r2SCAN+rVV10 run on fcc Al(100) deposited on tetragonal Cu2HgGeS4(001) (remark: this method failed a lab check: work of separation) finished: W_sep = 1.02 J/m2
r²SCAN run on La2Si2O7 (P21/c, no. 14) finished: ΔHf = -3.44 eV atom⁻¹